Calculated properties

crystal  symmetry  system  method  remark  substitutional energy [eV]
SrBeSbH  P3m1  Sn substituting for Sb, 1 in 9  GGA-PBEsol  doubtful  1.49
Hf<sub>3</sub>SnO<sub>8</sub>  P2, monoclinic  substitutional Bi on the Hf site (site 1 of 3), 1 in 6  GGA-PBEsol  -  8.02
Ni<sub>6</sub>SiSb  P4/mmm, tetragonal  substitutional Bi on the Si site, 1 in 4  SevenNet-l3i5 (machine-learned potential)  -  2.61
TiTa2  I4/mmm  Sn substituting for Ta, 1 in 18  BLYP  doubtful: it includes the strain energy of another functional's geometry  -0.33
Sn<sub>3</sub>Ge<sub>3</sub>Si<sub>2</sub>  Pmm2, orthorhombic  substitutional Mn on the Si site (next to 2 Ge and 2 Sn), 1 in 8  r²SCAN  -  0.79
In<sub>3</sub>Ga<sub>5</sub>As<sub>8</sub>  Fmm2, orthorhombic  substitutional Sb on the As site (next to 4 Ga), 1 in 16  DFT-LDA  doubtful: it includes the strain energy of another functional's geometry  0.42
BaAu<sub>2</sub>P<sub>4</sub>  Fddd, orthorhombic  substitutional Sn on the P site, 1 in 16  PET-OMat-S (machine-learned potential)  -  0.88
Ga<sub>5</sub>N<sub>2</sub>As<sub>2</sub>Sb  R3m, rhombohedral  substitutional Ge on the As site (site 1 of 2), 1 in 8  MS1  doubtful: it includes the strain energy of another functional's geometry  0.93
In<sub>7</sub>P<sub>5</sub>As<sub>2</sub>  I-4m2, tetragonal  substitutional Pb on the In site (site 2 of 4), 1 in 14  r2SCAN+rVV10  doubtful  1.49
Na<sub>3</sub>CrH<sub>6</sub>  R-3, rhombohedral  substitutional Zn on the Cr site, 1 in 7  MACE-MPA-0 (machine-learned potential)  -  1.71
Heusler MnCo<sub>2</sub>Si  Fm-3m, cubic  substitutional Ta on the Co site, 1 in 16  r²SCAN  -  2.32
Mg<sub>4</sub>Rh<sub>7</sub>As<sub>6</sub>  Im-3m, cubic  substitutional Cu on the Mg site, 1 in 8  GGA-PBEsol  -  1.71